BaIn₂Te₂Se₂ (space group Cccm, #66)
functional: HSE06 with spin-orbit coupling
difference between the direct and fundamental band gaps (HSE06+SOC): 0.23 eV
E_g(HSE06) − E_g(HSE06+SOC): 0.17 eV

CsMoO₃F (space group P-42₁m, #113)
functional: HSE06 with spin-orbit coupling
difference between the direct and fundamental band gaps (HSE06+SOC): 0.00 eV
E_g(HSE06) − E_g(HSE06+SOC): 0.00 eV

TlAgSe (space group P4/nmm, #129)
functional: HSE06 with spin-orbit coupling
difference between the direct and fundamental band gaps (HSE06+SOC): 0.43 eV
E_g(HSE06) − E_g(HSE06+SOC): 0.10 eV

Cs₃Ag₃As₂ (space group R-3m, #166)
functional: HSE06 with spin-orbit coupling
difference between the direct and fundamental band gaps (HSE06+SOC): 0.17 eV
E_g(HSE06) − E_g(HSE06+SOC): 0.01 eV

Li2CdGeSe4 (space group Pmn21)
functional: HSE06 with spin-orbit coupling
difference between the direct and fundamental band gaps (HSE06+SOC): 0.00 eV
E_g(HSE06) − E_g(HSE06+SOC): 0.11 eV

AcBiOS₂ (space group P4/nmm, #129)
functional: HSE06 with spin-orbit coupling
difference between the direct and fundamental band gaps (HSE06+SOC): 0.00 eV
E_g(HSE06) − E_g(HSE06+SOC): 0.55 eV

HgCd₂Te₃ (space group Imm2, #44)
functional: HSE06 with spin-orbit coupling
difference between the direct and fundamental band gaps (HSE06+SOC): 0.00 eV
E_g(HSE06) − E_g(HSE06+SOC): 0.30 eV

Ag12Au4Te7Se (space group P1)
functional: HSE06 with spin-orbit coupling
difference between the direct and fundamental band gaps (HSE06+SOC): 0.08 eV
E_g(HSE06) − E_g(HSE06+SOC): 0.08 eV

ordered FrSr₀.₇₅Ca₀.₂₅Bi (space group P-42m, #111)
functional: HSE06 with spin-orbit coupling
difference between the direct and fundamental band gaps (HSE06+SOC): 0.00 eV
E_g(HSE06) − E_g(HSE06+SOC): 0.40 eV

Cs5Ag5ZnAs4 (space group P2/m)
functional: HSE06 with spin-orbit coupling
difference between the direct and fundamental band gaps (HSE06+SOC): 0.04 eV
E_g(HSE06) − E_g(HSE06+SOC): 0.01 eV

AlSnTe (space group R-3m, #166)
functional: HSE06 with spin-orbit coupling
difference between the direct and fundamental band gaps (HSE06+SOC): 0.00 eV
E_g(HSE06) − E_g(HSE06+SOC): 0.23 eV